DFT results

TiMoSi2C4 in P3m1 (at 4 GPa) was studied in PET-OMAD-S (machine-learned potential), where its lowest optical phonon at the zone centre (negative if imaginary) equals 89.37 cm⁻¹.